Computed values

We ran LDA on an atomically thin sheet of In8Te2Se3S3 (remark: doubtful) and found that its ionization potential is 5.6 eV.
We ran r2SCAN on an atomically thin sheet of CeH2P2O6 and found that its ionization potential is 7.0 eV.
We ran MS1 on the (1 0 0) surface of ordered CaS0.8Se0.2 [#12] (11.6 Å thick film) and found that its ionization potential is 3.8 eV.
We ran r²SCAN+D3(BJ) on V substituting for Te in a sheet of Ti2TeSe6 (1 in 5) and found that its ionization potential is 5.7 eV.
We ran r²SCAN+rVV10 on the (11-20) surface of RaPbTeO6 [#149] (5.5 Å thick film) and found that its ionization potential is 7.1 eV.
We ran LDA on the (1 1 0) surface of K2SnBr4 [#12] (8.1 Å thick film) and found that its ionization potential is 6.2 eV.
When the (1 0 0) surface of Pb3SeTe2 [#59] (6.7 Å thick film) is calculated with r2SCAN, the ionization potential is 4.5 eV.
We ran TASK on an atomically thin sheet of CdSbI [#11] (N = 2 layers) and found that its ionization potential is 5.4 eV.
When the (1 1 0) surface of ordered Bi2S1.5Se1.5 [#26] (7.8 Å thick film) is calculated with BEEF-vdW, the ionization potential is 5.6 eV.
We ran r2SCAN on the (1 0 0) surface of PbB2Se4 [#97] (14.8 Å thick film) and found that its ionization potential is 5.8 eV.
We ran HSEsol on the (100) surface of CdZn2SeTe2 [I-4m2] (10.7 Å film) and found that its ionization potential is 5.7 eV.
We ran HSE06 on a neutral sulfur antisite on the platinum site (SPt) in a sheet of Hf2Pt2S3Se5 (36-atom simulation cell) (remark: doubtful) and found that its ionization potential is 6.1 eV.